Calculated properties

| Crystal | Space group | Case | Functional | Remark | Result |
|---|---|---|---|---|---|
| C | Fd-3m | Pt on C's site, net spin 0 μB at charge +2 and 1 μB at charge +1 | r²SCAN | such values missed their lab check | PL band width W(0 K) for hole capture by the +1 state 0.21 eV |
| m-hafnium dioxide | - | lanthanum–carbon complex (La$_{\mathrm{Hf}}$–C$_{\mathrm{O}}$), on the O site with 4 Hf neighbours at a mean 2.20 Å, net spin 1 μB at charge 0 and 0 μB at charge -1 | HISS | such values missed their lab check | PL FWHM (0 K, electron capture, initial charge 0) 0.53 eV |
| beta-Si3N4 | P63/m | O on N's site next to a vacancy of N, on the N site with 3 Si neighbours at a mean 1.73 Å and the N site with 3 Si neighbours at a mean 1.74 Å, net spin 1 μB at charge +1 and 0 μB at charge 0 | HSE06 | one charge is never the lowest (negative U); such values missed their lab check | PL FWHM (0 K, electron capture, initial charge +1) 0.63 eV |
| 4H-carborundum | - | titanium–germanium complex (Ti$_{\mathrm{Si}}$–Ge$_{\mathrm{Si}}$), on the hexagonal site of Si and the quasi-cubic site of Si, net spin 0 μB at charge 0 and 1 μB at charge -1 | r²SCAN | the pair isn't bound at some charges; one charge would lose its carrier to a band; such values missed their lab check | PL band width W(0 K) for hole capture by the -1 state 0.36 eV |
| hafnium zirconate | Pc | hafnium-site rhodium (Rh$_{\mathrm{Hf}}$), net spin 0 μB at charge -1 and 1 μB at charge -2 | r²SCAN | the host also self-traps holes; such values missed their lab check | PL band width W(0 K) for hole capture by the -2 state 0.51 eV |
| wurtzite aluminium nitride | P6$_3$mc | hydrogen–calcium complex (H$_{\mathrm{i}}$–Ca$_{\mathrm{Al}}$), net spin 1 μB at charge -1 and 0 μB at charge -2 | r²SCAN | one charge is never the lowest (negative U); the pair isn't bound at some charges; such values missed their lab check | PL FWHM (0 K, electron capture, initial charge -1) 0.71 eV; PL band width W(0 K) for hole capture by the -2 state 0.56 eV |
| alpha-aluminium oxide | - | vacancy–yttrium complex (V$_{\mathrm{O}}$–Y$_{\mathrm{Al}}$), net spin 0 μB at charge 0 and 1 μB at charge -1 | DD-r²SCAN | such values missed their lab check | PL band width W(0 K) for hole capture by the -1 state 0.68 eV |
| alpha-quartz silicon dioxide | P3$_2$21 | hydrogen–vacancy complex (H$_{\mathrm{i}}$–V$_{\mathrm{Si}}$), net spin 1 μB at charge 0 and 0 μB at charge -1, in a metastable form at charge 0 and -1 | HISS | such values missed their lab check | PL FWHM (0 K, electron capture, initial charge 0) 0.68 eV; PL band width W(0 K) for hole capture by the -1 state 0.72 eV |
| beta-gallia | - | vacancy–nitrogen complex (V$_{\mathrm{O}}$–N$_{\mathrm{O}}$), on the O site with 3 Ga neighbours at a mean 1.91 Å and the O site with 4 Ga neighbours at a mean 2.01 Å, net spin 0 μB at charge +1 and 1 μB at charge 0, in a metastable form at charge +1 | HSE06 | one charge is never the lowest (negative U); one vibration describes it poorly; the host also self-traps holes; such values missed their lab check | PL band width W(0 K) for hole capture by the 0 state 0.48 eV |
| anatase (titania) | - | titanium-site vanadium, net spin 1 μB at charge 0 and 2 μB at charge -1 | r²SCAN | the host also self-traps holes; such values missed their lab check | PL band width W(0 K) for hole capture by the -1 state 0.47 eV |
| elemental silicon-I | - | fluorine–carbon complex (F$_{\mathrm{i}}$–C$_{\mathrm{i}}$), net spin 1 μB at charge 0 and 0 μB at charge -1 | HISS | such values missed their lab check | PL FWHM (0 K, electron capture, initial charge 0) 0.17 eV; PL band width W(0 K) for hole capture by the -1 state 0.17 eV |
| zinc-blende InP | F-43m | Ti on In's site, net spin 0 μB at charge +1 and 1 μB at charge 0 | HISS | such values missed their lab check | PL FWHM (0 K, electron capture, initial charge +1) 0.20 eV |
| zinc-blende ZnS | F-43m | vacancy of S, net spin 0 μB at charge +2 and 1 μB at charge +1 | DD-r²SCAN | one charge is never the lowest (negative U); such values missed their lab check | PL FWHM (0 K, electron capture, initial charge +2) 0.25 eV; PL band width W(0 K) for hole capture by the +1 state 0.31 eV |
| cubic yttrium(III) oxide | - | yttrium-site cobalt (Co$_{\mathrm{Y}}$), on the Y site with 6 O neighbours at a mean 2.28 Å, net spin 3 μB at charge +1 and 4 μB at charge 0, in a metastable form at charge +1 | DD-r²SCAN | the same atoms are lower as another defect; such values missed their lab check | PL FWHM (0 K, electron capture, initial charge +1) 0.54 eV |
| monoclinic ZrO2 | P21/c | interstitial C, net spin 1 μB at charge -1 and 0 μB at charge -2, in a metastable form at charge -1 | DD-r²SCAN | one charge is never the lowest (negative U); the host also self-traps holes; such values missed their lab check | PL band width W(0 K) for hole capture by the -2 state 0.55 eV |
| hexagonal lanthanum(III) oxide | P-3m1 | lanthanum-site carbon (C$_{\mathrm{La}}$), net spin 1 μB at charge 0 and 0 μB at charge -1, in a metastable form at charge 0 | HSE06 | it has rearranged away from the named sites; one charge is never the lowest (negative U); one vibration describes it poorly; the host also self-traps holes; such values missed their lab check | PL band width W(0 K) for hole capture by the -1 state 0.54 eV |